At the LDA level, Si2GeSn in Pmm2 (+0.75% biaxial strain in the (001) plane) shows an energy relative to the unstrained structure of 0.979 meV/atom and an average in-plane stress (tensile positive) of 0.915 GPa.

According to GFN1-xTB (tight binding), ordered In$_{0.5}$Ga$_{0.5}$N in P-4m2 (under uniaxial strain of +2.4% in the [001] direction) has an energy relative to the unstrained structure of 1.822 meV/atom and a uniaxial stress (+ tensile, − compressive) of 1.673 GPa.

According to EAM (force field), Ag in Fm-3m (+4.5% shear strain between [110] and [001]) has an energy relative to the unstrained structure of 6.156 meV/atom and a tangential stress of 2.564 GPa.

At the r²SCAN level, rock-salt SrS in Fm-3m (+1.5% biaxial strain in the (111) plane) shows an energy relative to the unstrained structure of 3.568 meV/atom and an average in-plane stress (tensile positive) of 1.344 GPa.

At the AM05 level, cassiterite (tin(IV) oxide) (under biaxial strain of +1.5% in the (001) plane) shows an energy relative to the unstrained structure of 4.370 meV/atom and an average in-plane stress (tensile positive) of 3.567 GPa.

At the GGA-PBE level, LiI (lithium iodide) in Fm-3m (under uniaxial strain of +2% in the [001] direction) shows an energy relative to the unstrained structure of 0.885 meV/atom and a uniaxial stress (+ tensile, − compressive) of 0.497 GPa.

According to PET-OMat-S (machine-learned potential), Cu (copper) (under uniaxial strain of +2% in the [111] direction) has an energy relative to the unstrained structure of 2.765 meV/atom and a uniaxial stress (+ tensile, − compressive) of 3.696 GPa.

At the r²SCAN level, GaSb (gallium(III) antimonide) (under biaxial strain of -3.6% in the (001) plane) shows an energy relative to the unstrained structure of 22.93 meV/atom and an average in-plane stress (tensile positive) of -3.794 GPa.

According to GFN1-xTB (tight binding), B3 beryllium selenide (under uniaxial strain of +1.5% in the [111] direction) has an energy relative to the unstrained structure of 2.318 meV/atom and a uniaxial stress (+ tensile, − compressive) of 2.891 GPa.

According to PET-MAD-S 1.6 (machine-learned potential), BeZnSe$_{2}$ in R3m (under biaxial strain of +1% in the (0001) plane) has an energy relative to the unstrained structure of 1.784 meV/atom and an average in-plane stress (tensile positive) of 1.412 GPa.

At the r²SCAN level, rock-salt LaP in Fm-3m (-0.75% uniaxial strain along [001]) shows an energy relative to the unstrained structure of 0.813 meV/atom and a uniaxial stress (+ tensile, − compressive) of -1.244 GPa.

According to r2SCAN+rVV10, perovskite potassium trifluoromagnesate in Pm-3m (under biaxial strain of +0.8% in the (001) plane) has an energy relative to the unstrained structure of 0.523 meV/atom and an average in-plane stress (tensile positive) of 1.397 GPa.

According to r²SCAN, NaCl-type sodium bromide (under uniaxial strain of +1% in the [001] direction) has an energy relative to the unstrained structure of 0.287 meV/atom and a uniaxial stress (+ tensile, − compressive) of 0.454 GPa.

At the PET-OMAD-S (machine-learned potential) level, CdTe (cadmium(II) telluride) (-1.5% equibiaxial strain in (110), other strain components zero) shows an energy relative to the unstrained structure of 4.488 meV/atom and an average in-plane stress (tensile positive) of -1.433 GPa.

At the Tersoff (force field) level, alpha-quartz silicon(IV) oxide (under biaxial strain of +0.5% in the (0001) plane) shows an energy relative to the unstrained structure of 0.215 meV/atom and an average in-plane stress (tensile positive) of 0.513 GPa.

At the GGA-PBEsol level, rock-salt strontium monoselenide in Fm-3m (under biaxial strain of +3% in the (001) plane) shows an energy relative to the unstrained structure of 17.08 meV/atom and an average in-plane stress (tensile positive) of 2.882 GPa.